Computed values

Calculations on a carbon–carbon defect pair (CO–CO) in baddeleyite (zirconium dioxide) (charge 0, on the O site with 4 Zr at 2.15 to 2.27 Å and the O site with 3 Zr at 2.05 to 2.16 Å) with DFT-r2SCAN (remark: such values missed their lab check, which had only other elements) yield a Zr 3d ΔBE (initial state, defective minus perfect crystal, 2-atom average at 2.1 Å from the defect center) of -1.10 eV, a Zr 3d binding energy shift relative to defect-free bulk in the initial-state approximation (single atom 2.8 Å from the defect centre) of 0.16 eV, an initial-state Zr 3d BE shift vs. pristine bulk (one atom at 3.1 Å from the defect center, lower-valued of 2 distinct environments there) of 0.15 eV and a Zr 3d BE shift vs. defect-free bulk in the initial-state approximation (single atom 3.1 Å from the defect centre, higher-valued of 2 environments at this distance) of 0.32 eV.
Calculations on a nitrogen–lanthanum defect pair (NO–LaHf) in HZO (Pc) (polar orthorhombic phase, Hf and Zr in alternate (001) planes, charge +2, on the O site with 2 Hf at 2.12 to 2.24 Å and 2 Zr at 2.15 to 2.26 Å) with DFT-r2SCAN (remark: such values missed their lab check, which had only other elements) yield a Zr 3d binding energy shift relative to defect-free bulk in the initial-state approximation (single atom 2.7 Å from the defect centre) of 0.10 eV, a Zr 3d binding energy shift relative to defect-free bulk in the initial-state approximation (single atom 3.2 Å from the defect centre) of 0.20 eV and a Zr 3d binding energy shift relative to defect-free bulk in the initial-state approximation (single atom 4.8 Å from the defect centre) of 0.67 eV.